hexagonal GeO$_{2}$, N incorporated on the O sublattice (N$_{\mathrm{O}}$), 5.56% N doping by PW91 -> total spin moment per cell 1 μ_B, maximum spin magnetic moment on a single atom 0.576 μ_B
ordered AlP$_{0.5}$As$_{0.5}$ (P3m1), In incorporated on the Al sublattice (In$_{\mathrm{Al}}$) (next to 3 As and 1 P), 1 out of 18 by PBEsol -> calculated maximum bandgap in the neighbourhood of the Fermi energy 1.542 eV, calculated energy of the lowest unoccupied state relative to the highest occupied state 1.542 eV
ordered Pt$_{2}$Si$_{0.75}$Ge$_{0.25}$ (P4/mmm) by PET-OMAD-S (machine-learned potential) -> volume 16 A^3/atom
Te (C2), neutral monovacancy (V$_{\mathrm{Te}}$) (site 2 of 2), (11-20) biaxial strain ε = -2%, 24-atom cell, relative to the pure elements by MACE-MPA-0+D3(BJ) (machine-learned potential) -> formation enthalpy 0.6 eV
PtZnSn2 (P-3m1) by PET-MAD-S 1.6 (machine-learned potential) -> formation enthalpy -0.3 eV atom⁻¹
K$_{2}$O$_{6}$BrCl (R3m) by LDA -> formation enthalpy -0.9 eV atom⁻¹
(010) ZnCd$_{2}$S$_{2}$Se surface (Imm2), 18.2 Å slab by PBE -> calculated minimum vertical band gap 1.377 eV
AlRu$_{3}$YSi (P-6m2), neutral Al-on-Y antisite (Al$_{\mathrm{Y}}$), 36-atom cell, μ$_{i}$ = μ$_{i}$(pure element) by PBEsol -> formation enthalpy 3.1 eV
B4 MgS by PBEsol -> G$_{H}$ 17.84 GPa, polycrystalline Young's modulus (Hill) 48.56 GPa, single-crystal elastic constant C11 85.17 GPa, single-crystal elastic constant C12 50.40 GPa, single-crystal elastic constant C13 44.15 GPa, single-crystal elastic constant C33 78.07 GPa
TiNbMoSi6 (P2), neutral Ti-on-Nb antisite, 36-atom cell by PBEsol -> mean outward displacement of first-shell atoms from the defect site -0.022 Å, maximum displacement of a host atom from its unrelaxed position 0.034 Å
B2 RuAl (Pm-3m), V substituting for Al, 1 in 16 by r2SCAN -> a 2.983 Å, mean distance between the dopant and its 8 nearest neighbours 2.566 Å, volumetric strain based on volume per atom -0.005 %
GeSi$_{2}$ (P3m1) by PBE -> a 3.930 Å, unit-cell edge length c 9.597 Å
Mg$_{2}$HgSeTe$_{2}$ (Imm2) by HSE06@PBE -> calculated bandgap energy 1.8 eV
(110) AlAs surface, 6.1 Å slab by PBE+D3(BJ) -> electron affinity 5.0 eV [lab value: AlAs (zincblende, F-43m): electron affinity = 3.5 eV (298 K)]
Al$_{3}$Ge (P6$_{3}$/mmc) by PBE -> volume 17 A^3/atom
(11-20) ordered Si$_{0.5}$Ge$_{0.25}$Sn$_{0.25}$ surface (R3m), d$_{slab}$ = 8.2 Å, hydrogen termination by r2SCAN+rVV10 -> ionization energy 4.7 eV
Hg$_{3}$Cu$_{6}$As$_{4}$S$_{12}$ (R3) by PBE -> calculated maximum bandgap in the neighbourhood of the Fermi energy 0.428 eV, calculated energy of the lowest unoccupied state relative to the highest occupied state 0.428 eV
NiFeB$_{2}$ (Amm2) by r2SCAN -> average DOS within approximately ±0.4 eV of the Fermi level 0.302 states/eV per atom, spin polarization near the Fermi level 4.80 %, maximum spin magnetic moment on a single atom 1.456 μ_B
H$_{2}$MnO$_{2}$, neutral O vacancy (V$_{\mathrm{O}}$) in a sheet, supercell of 35 atoms by HSE06 (remark: not the ground state; doubtful) -> ionization energy 3.0 eV
(11-20) ZnMgSSe surface (P3m1), 10.1 Å slab by PBEsol+D3(BJ) (remark: doubtful: it includes the strain energy of another functional's geometry) -> surface energy γ 0.7 J m-2
GaAlB2N4 (P3m1), O substituting for N (next to 1 B), 1 in 16 by PBE (remark: doubtful: it includes the strain energy of another functional's geometry) -> substitution energy -1.1 eV
MoSiC2 (P63mc), As substituting for C (next to 3 Mo and 1 Si), 1 in 16 by r2SCAN+rVV10 (remark: doubtful: it includes the strain energy of another functional's geometry) -> substitution energy -0.4 eV
ordered Ta$_{0.5}$Nb$_{0.5}$C (P4/mmm), Ti incorporated on the Nb sublattice (Ti$_{\mathrm{Nb}}$), 1 out of 8 by rev-vdW-DF2 -> average DOS within approximately ±0.4 eV of the Fermi level 0.344 states/eV per atom
In$_{2}$S$_{3}$ (R-3c), Ge incorporated on the In sublattice (Ge$_{\mathrm{In}}$), 1 out of 12 by PBEsol -> a 6.548 Å, unit-cell edge length c 17.59 Å, mean distance between the dopant and its 6 nearest neighbours 2.545 Å, volumetric strain based on volume per atom -0.635 %
Co$_{2}$Sr$_{2}$O$_{5}$ (P4/mmm), N incorporated on the O sublattice (N$_{\mathrm{O}}$) (site 2 of 2), 10% N doping by PBEsol -> average DOS within approximately ±0.4 eV of the Fermi level 0.610 states/eV per atom, spin polarization near the Fermi level -51.14 %, total spin moment per cell 10.54 μ_B, maximum spin magnetic moment on a single atom 2.009 μ_B
(11-20) wurtzite Si$_{0.5}$Ge$_{0.5}$ surface (P6$_{3}$mc), d$_{slab}$ = 5.9 Å, hydrogen termination by PBE -> calculated bandgap energy 2.2 eV [lab value: Si0.5Ge0.5 (alloy, amorphous): optical gap = 1.43 eV (film, hydrogenated a-Si,Ge:H, about 50 at.% Ge, magnetron sputtered, Tauc plot)]
ordered Ge$_{0.25}$Si$_{0.75}$O$_{2}$ (Cmmm) by PBE -> a 6.067 Å, cell parameter along the b axis 6.113 Å, unit-cell edge length c 5.518 Å
Sn$_{3}$HfS$_{8}$ (Cm), Bi incorporated on the Sn sublattice (Bi$_{\mathrm{Sn}}$) (site 3 of 3), 1 out of 6 by r2SCAN+D3(BJ) (remark: doubtful: the moment doesn't fit the electron count, so bands are partly filled on this k-mesh) -> total spin moment per cell 0.627 μ_B, maximum spin magnetic moment on a single atom 0.066 μ_B
HfNb$_{2}$O$_{6}$ (P4$_{2}$/mnm), neutral Hf vacancy (V$_{\mathrm{Hf}}$), supercell of 36 atoms by WC -> total spin moment per cell 0.062 μ_B, maximum spin magnetic moment on a single atom 0.012 μ_B
Rh (Fm-3m), (111) surface, 4.4 Å film by PBE -> calculated bandgap energy 0.0 eV [lab value: bulk Rh (Fm-3m): band gap = 0 eV (a metal, no gap)]
ordered Ge$_{0.5}$Si$_{0.5}$O$_{2}$ (C222$_{1}$) by PBEsol -> a 7.060 Å, cell parameter along the b axis 7.065 Å, unit-cell edge length c 7.000 Å
GaInSSe (R3m) by PET-OMat-S+D3(BJ) (machine-learned potential) -> single-crystal elastic constant C44 5.18 GPa, Poisson's ratio (Hill) 0.305